First-principles data

crystal	system	theory	remark	electron affinity [eV]
Sb2SeTe2	S substituting for Se in a sheet, 1 in 7	PBEsol	doubtful	4.33
AsIn	(110)-oriented slab, thickness ≈ 13 Å, Sb substituted for the outermost As	PBE0@PBE	-	3.91